Simulation summary

aqueous cleavage of the Zn-O bond of Zn(OH)(H2O)2-OIn(OH)2(H2O) (a cluster model of an oxide of In, Ga, Zn or Sn, such as IGZO or ITO) by oxalic acid, 3 additional explicit waters, etchant concentration 1 mol L⁻¹, via initial coordination of the entering ligand to the metal, not the lowest route located / PBE0-D3(BJ)/SMD//B3LYP-D4 (remark: this method missed its lab check; the vibrations don't confirm a saddle; the metal has fewer neighbors than in many solids, so may react far more easily than its film; the metal may hold too few waters; ωB97M-V's barriers on metals are below measured ones; forms with a further bridge, which can be much lower, were left out) / Gibbs energy barrier at 25 °C (largest rise from the reactants or any minimum reached first): 38.3 kJ/mol
gas-phase dissociative electron attachment e⁻ + BH2(NMe2) → BH(NMe2)⁻ + H / B2GP-PLYP-D3(BJ)//ωB97X-D3(BJ) (remark: not checked against measurements) / thermochemical threshold energy at 0 K: 4.67 eV
α-cristobalite SiO2 (101) with silanol number αOH = 4.9 nm⁻² (single silanols), C atom (in C16H41N4Nb; bonded to 3 H and C; one of 9 alike) of reacted Nb(NtBu)(NEt2)3 (turned into C16H41N4Nb (with H2 from the slab, on O)), adsorption density 0.61 nm⁻² / HSE06 ΔSCF on r²SCAN+rVV10 geometries (remark: its lab check passed, but had no case like this; other products may be lower) / core-level C 1s binding energy (from the vacuum level of the adsorbate-free surface, calibrated to one measured line): 290.66 eV
aqueous ligand exchange [In(H2O)6]³⁺ + C5H7NO4²⁻ → [In(C5H7NO4)(H2O)3]⁺ + 3 H2O, ligand, in any protonation state: L-glutamate / ωB97M-V/SMD//B3LYP-D4 with 12 explicit outer waters (remark: this method missed its lab check; the method's mean absolute error on like measurements is 1.8 log units) / log10 of the binding constant at 25 °C: 13.5 / standard Gibbs energy of reaction at 25 °C: -77.1 kJ/mol
AbA BcB AbA BcB AbA BcB polytype of 6-layer MoSe2, registry given bottom first, anions in caps / DFT-LDA (remark: not checked against measurements) / lattice constant (fixed at the lone layer's): 3.244 Å / electrostatic potential step (vacuum above minus below): -71.1 mV / out-of-plane 2D polarization (positive upward): -0.630 pC/m
single La atom inserted into the a-Si:H network at 10 at.% H, charge state +1, averaged over the lowest-energy site in each cell / r²SCAN (remark: this method missed its lab check; a learned potential made the glass) / distance from La to its nearest atom: 2.74 Å
gas-phase electron-impact dissociative ionization MgCl(NCO) + e⁻ → Cl⁺ + Mg(NCO) + 2e⁻ / B2GP-PLYP-D3(BJ)//ωB97X-D3(BJ) (remark: not checked against measurements) / thermochemical threshold energy at 0 K: 17.56 eV
bare (111) face of copper, reaction OctSH → SH* + C8H17* (OctSH = 1-octanethiol), 1.48 nm² supercell / r²SCAN+rVV10 (remark: not checked against measurements) / reaction energy (from the separated reactants to the adsorbed products): -1.76 eV
gaseous WOBr3⁻, triplet, anion of: tribromooxotungsten / ωB97X-D3(BJ) / zero-point energy: 0.138 eV / lowest harmonic wavenumber: 28 cm-1 / highest harmonic wavenumber: 1010 cm-1
amorphous Si3N4 film surface with NH2 and NH site densities of 4.3 and 4.3 nm⁻², respectively, reaction N-H* + Ru(EtCp)2 → N-Ru(EtCp)* + EtCpH (Ru(EtCp)2 = bis(ethylcyclopentadienyl)ruthenium) at a full inhibitor layer of hexafluoroacetylacetone (enol) (bound by Hhfac + NH2* → C5HO2F6* + NH3; 1.7 per nm²), less one molecule per cell,, 1.16 nm² supercell / optB88-vdW//r²SCAN+rVV10 (remark: not checked against measurements; its edge-sharing tetrahedra may be unusually reactive; one patch of a glass that a learned potential made; the slab has a lower form) / transition-state energy (relative to the separated reactants): 1.03 eV / activation barrier (from the adsorbed state): 2.52 eV / shift of the transition-state energy by the inhibitor (inhibited less uninhibited surface, each at its best site): -0.27 eV / reaction energy (from the separated reactants to the adsorbed products): 0.12 eV / reaction energy (from the separated reactants to the separated products): 1.60 eV
gas-phase electron-impact dissociative ionization e + HCO → CH⁺ + O + 2e / CCSD(T)//ωB97X-D3(BJ) (remark: not checked against measurements) / thermochemical threshold energy at 0 K: 18.76 eV
O vacancy near the interface of HfO2/SiO2 on Si(001), 4.5 Å into the amorphous HfO2 from interface 2, the first interface of SiO2 with HfO2, total charge +1, reaction: H in the O vacancy → the vacancy + H on a nearby anion / HISS + transition-state theory with a kT/h prefactor (remark: one path at one site in one model; not checked against measurements) / log10 of the zero-point-corrected forward rate per second (at 125 °C): -13.6 / log10 of the zero-point-corrected forward rate per second (at 400 °C): -2.6 / log10 of the zero-point-corrected reverse rate per second (at 125 °C): 6.0 / log10 of the zero-point-corrected reverse rate per second (at 400 °C): 9.1